compound & space group & case & theory & remark & result \\
\hline
HfTaNbC3 & P3m1 & neutral Nb vacancy (V_Nb), 24-site supercell & rev-vdW-DF2 & - & density of states within about 0.4 eV of the Fermi energy 0.261 states/eV per atom \\
CrPtSe4 & P-3m1 & - & LAK & - & density of states within about 0.4 eV of the Fermi energy 0.303 states/eV per atom; near-EF spin polarization 36.97 %; maximum local spin moment 3.063 μB \\
Ta8Co3Ni & P422 & - & PBEsol & - & density of states within about 0.4 eV of the Fermi energy 0.922 states/eV per atom \\
TaMoS3Se & P3m1 & Re substituting for Mo, 1 in 4 & optB88-vdW & - & density of states within about 0.4 eV of the Fermi energy 0.458 states/eV per atom \\
epsilon-TaN & P-62m & B dopant on a N site (B_N), 1/18 substitution & PBEsol & - & density of states within about 0.4 eV of the Fermi energy 0.116 states/eV per atom \\
Mo2CuAl5 & P4/mmm & neutral Al antisite on the Mo site (Al_Mo) (next to 12 Al), 32-site supercell & PBE & - & density of states within about 0.4 eV of the Fermi energy 0.296 states/eV per atom \\
Ti2CN & R-3m & - & LDA & - & density of states within about 0.4 eV of the Fermi energy 0.311 states/eV per atom \\
NiAs-type NiTe & - & (11-20) face, 7.9 Å thick film & PBEsol & - & density of states within about 0.4 eV of the Fermi energy 0.677 states/eV per atom \\
W2NbS4Se2 & Cm & - & GFN1-xTB (tight binding) & - & density of states within about 0.4 eV of the Fermi energy 0.428 states/eV per atom \\
body-centered cubic K & - & rubidium on a lattice site, 1 in 32 & PBE & - & density of states within about 0.4 eV of the Fermi energy 0.797 states/eV per atom \\
TaSn3Se8 & P2/m & neutral Ta-on-Sn antisite (site 1 of 2), 24-atom cell & PBE+D3(BJ) & - & density of states within about 0.4 eV of the Fermi energy 0.316 states/eV per atom \\
RuCuAl4 & P4/mmm & - & TPSS & - & density of states within about 0.4 eV of the Fermi energy 0.374 states/eV per atom \\
ordered TiS0.5Se1.5 & P3m1 & Ta dopant on a Ti site (Ta_Ti) (next to 6 Se), 1/8 substitution & PBE & doubtful & density of states within about 0.4 eV of the Fermi energy 0.460 states/eV per atom \\
W2MoC3 & P-6m2 & P substituting for C (next to 3 Mo and 3 W), 16.7% P & PBEsol & - & density of states within about 0.4 eV of the Fermi energy 0.225 states/eV per atom \\
CaHfAs2 & R-3m & neutral O interstitial, under -0.5% of biaxial strain in the (0001) plane ({111} on the underlying cubic axes), 28-atom cell & PBE & - & density of states within about 0.4 eV of the Fermi energy 0.181 states/eV per atom \\
cubic Laves phase TaCo2 & - & - & PBE & - & density of states within about 0.4 eV of the Fermi energy 1.452 states/eV per atom; near-EF spin polarization -12.57 %; maximum local spin moment 0.343 μB \\